DFT results

HfZrO4 [Pc], N on O's site next to Ti on Hf's site, polar orthorhombic phase, Hf and Zr in alternate (001) planes, charge 0, spin 1/2, on the O site with 2 Hf and 1 Zr at a mean 2.11 Å, about C1 symmetry, nucleus: Hf with 6 O at 2.03 to 2.27 Å and 1 N at 2.26 Å, 2.26 Å from the atom with the most spin by DD-PBE0 on HSE06 geometries (remark: hardly checked against measurements for such a metal; this charge is never the stable one; the isotropic part lacks core polarization) -> A_iso(¹⁷⁷Hf) -14.7 MHz, ¹⁷⁷Hf anisotropic hyperfine parameter b (A∥ = a + 2b) -0.48 MHz
monoclinic HfO₂ [P2₁/c, no. 14], Si_Hf–Sn_Hf, charge +1, spin 1/2, about C1 symmetry, nucleus: Hf with 7 O at 2.02 to 2.31 Å, 2.14 Å from the atom with the most spin by DD-PBE0 on HSE06 geometries (remark: the isotropic part lacks core polarization) -> A_iso(¹⁷⁷Hf) -13.7 MHz, ¹⁷⁷Hf anisotropic hyperfine parameter b (A∥ = a + 2b) -0.32 MHz